| formula | case | functional | remark | dNN(H–Y) at q = +1 [Å] | distance of the H atom from the lattice site, charge +1 [Å] | dNN(H–Y) at q = 0 [Å] | distance of the H atom from the lattice site, charge 0 [Å] | dNN(H–Y) at q = -1 [Å] | distance of the H atom from the lattice site, charge -1 [Å] |
|---|---|---|---|---|---|---|---|---|---|
| cubic yttrium oxide | H on the O site | DFT-r2SCAN | this charge state isn't settled | 2.33 | 0.03 | 2.28 | 0.17 | 2.27 | 2.30 |